Q: What does DFT (r2SCAN) give for the Sc-Mg-Cu compound Sc₄Mg₃Cu (space group #123)?
A: The elastic tensor component C11 is 103 GPa, the elastic tensor component C12 is 25.1 GPa, the elastic tensor component C13 is 48.5 GPa, the elastic tensor component C33 is 62.3 GPa, the elastic tensor component C44 is 54.5 GPa and the elastic tensor component C66 is 25.5 GPa.

Task: estimate the DFT (r2SCAN) result for the Ni-Pd-In compound NiPd₄In₅ (space group #123).
Answer: elastic tensor component C11 158 GPa, elastic tensor component C12 120 GPa, elastic tensor component C13 125 GPa, elastic tensor component C33 157 GPa, elastic tensor component C44 59.5 GPa and elastic tensor component C66 57.5 GPa